Simulation summary

the gas-phase silylation Sn(CH3)4 + SiH4 → Sn(SiH3)(CH3)3 + CH4 by transition-state theory with Eckart tunneling on ωB97M-V//ωB97X-D3(BJ) (remark: not checked against measurements) => log10 of the fraction of collisions leading to reaction at 100 °C (high-pressure limit) -41.0, log10 of the fraction of collisions leading to reaction at 200 °C (high-pressure limit) -33.0, log10 of the fraction of collisions leading to reaction at 300 °C (high-pressure limit) -27.8, log10 of the fraction of collisions leading to reaction at 400 °C (high-pressure limit) -24.0
amorphous oxide with a metal composition of In:Ga:Zn = 4:2:3, In atom (bonded to 5 O; 3.72 Å from the defect) at an O vacancy holding one H (charge -1; as H on metal; the missing O was bonded to 3 In; nearest metals In at 1.4 Å, In at 2.1 Å, In at 2.3 Å, Zn at 2.9 Å and Zn at 3.3 Å) by LAK on r²SCAN geometries (remark: such values missed their lab check, which had only other elements; a learned potential made the glass; it may ionize in a larger cell; metals trap two of the electrons, and in HSE06 such forms are almost never as stable as charge +1) => ¹¹⁵In NQCC (C_Q) 150 MHz
the product complex of the gas-phase ligand exchange SnCl4 + AlI3 → SnCl3I + AlClI2, singlet by PBE0-D3(BJ)//ωB97X-D3(BJ) (remark: not checked against measurements) => enthalpy at 298 K with respect to the infinitely separated reactants -76.6 kJ/mol
H interstitial in low-density amorphous InGaZnO$_{4}$ (5.53 g/cm³), number of atoms: 168, sample index: 1 by DFT-HSE06 (remark: a learned potential made the glass; not checked against measurements; the RPA puts such levels lower in energy) => E$_{c}$ − E(+1/-1) between the ground-state sites of the two charge states (q = -1: hydride only) -0.78 eV, trap depth below E$_{C}$ of the (+1/-1) level, with the energetically preferred site taken for each charge -0.35 eV
bare RuAl(110), O atom (bonded to N, and to Ru of the surface) of intact adsorbed Co(CO)3(NO), coverage 1.00 per nm² by r²SCAN ΔSCF on r²SCAN+rVV10 geometries (remark: its lab check passed, but had no case like this; at best metastable, as a reacted form is lower) => Fermi-referenced O 1s XPS binding energy calibrated to a single measured peak 530.82 eV
the reaction CCHCC* → CCHC* + C* on Rh(211) by RPBE//rev-vdW-DF2 (remark: not checked against measurements) => reaction energy for separately adsorbed reactants and products -0.64 eV
pair of neutral Ba and Tl atoms in vacuum, lowest unrestricted SCF solution located by scalar-relativistic Hartree-Fock (remark: unlike r2SCAN's) => net number of unpaired spins at a separation of 0.7 Å 7, net number of unpaired spins at a separation of 0.8 Å 5, net number of unpaired spins at a separation of 1 Å 3, net number of unpaired spins at a separation of 1.8 Å 3, net number of unpaired spins at a separation of 2 Å 3
LaF3(0001), reaction La* + 3 F* + THF(g) → La vacancy + LaF3(THF)(g) at a top La atom (originally bonded to 9 F), 1.33 nm² cell by r²SCAN+rVV10 (remark: not checked against measurements) => overall reaction energy, normalised to the number of atoms removed 5.28 eV
first transition state in the aqueous cleavage of the Si-Si bond of Si(SiH3)2(OH)-SiH3 (a cluster model of silicon) by F⁻ with NH4⁺, 3 further explicit waters, etchant at 1 mol/L, its parts already together, associative path; at this point: Si-F forms by ωB97M-V/SMD//B3LYP-D4 => Si-Si Wiberg bond order (bond to the leaving group) 0.89, partial charge on the central Si from IAO population analysis 0.63 e, leaving-silicon IAO charge 0.26 e, WBI(Si–F, forming) 0.17
rocksalt magnesium oxide, H$_{i}$–H$_{i}$ center, charge -1, spin 1/2, about D2h symmetry, nucleus: O with 6 Mg at 2.05 to 2.19 Å and 1 H at 2.21 Å, 2.21 Å from the atom with the most spin, mean of 4 alike by DFT-HSE06 (remark: this charge is never the stable one) => p contribution to the site's PAW-sphere spin magnetisation 0.035 electrons
interstitial-type O defect near the boundary of non-crystalline Al$_{2}$O$_{3}$ on non-crystalline InGa$_{3}$Zn$_{2}$O$_{8}$, 0.9 Å into the amorphous InGa3Zn2O8 from interface 2, bonded to 1 Al + 1 In + 1 O at charge +2, bonded to 1 Ga + 1 In + 1 Zn at charge -2 by DFT-HSE06 (remark: one site in one model) => net spin moment, q = +2 0.00 μB, minimum bond length at the O atom (O–O bond), charge state +2 1.511 angstrom, q$_{IAO}$(O), charge state +2 -0.47 e
gaseous InCl(NH3), name: amminechloroindium by ωB97M-V//ωB97X-D3(BJ) => positive-ion energy change on relaxing from the neutral's geometry -0.54 eV